DFT results

melt-quenched amorphous (Ta2O5)0.667(GeO2)0.333
functional: r²SCAN+rVV10
remark: a learned potential made the glass
Cahill minimum lattice thermal conductivity at 300 K: 0.76 W/mK
Cahill-Pohl minimum thermal conductivity at high temperature: 0.82 W/mK
longitudinal wave velocity: 4.00 km/s
shear-wave velocity VS: 2.25 km/s

melt-quenched amorphous In9As15Se76 (at.%)
functional: r²SCAN+rVV10
remark: a learned potential made the glass
mass density ρm: 4.636 g/cc
Young's modulus (Y): 17.601 GPa
average atomic coordination: 2.513
avg. bond length: 2.492 Å
formation energy E_f: -0.083 eV per atom